Computed values

According to r²SCAN, monoclinic Al4SbN3 [No. 8] (remark: doubtful: the cell and its end members may not have kept one structure) has an AlN–AlSb mixing energy (P63mc endmembers as reference) of 521.2 meV atom⁻¹.